When Ca2Sb2O7 [Fd-3m] is calculated with r²SCAN+rVV10, the rigidity modulus is 106 GPa and the elastic modulus (E) is 262 GPa.

We ran HSE06 hybrid DFT on Ag2GeMgO4 [I-4] (temperature: 300) and found that its lattice contribution to the thermal conductivity at 300 K, maximum over all directions (Boltzmann transport, HSE06) is 1.07 W/mK, its isotropic average of κl at 300 K in the absence of isotopic disorder (HSE06 Boltzmann transport calculation) is 1.02 W/mK, its Γ_4ph/Γ_total of heat-carrying modes (300 K, BTE, HSE06) is 37.0 %, its phonon mean-free-path at a normalised accumulated thermal conductivity of 0.5 at 300 K (Peierls–Boltzmann equation, HSE06) is 2.9 nm, its phonon thermal conductivity along a at 300 K from the BTE with HSE06 force constants is 1.07 W/mK and its bb component of the lattice thermal conductivity tensor at 300 K (BTE with HSE06 force constants) is 1.07 W/mK.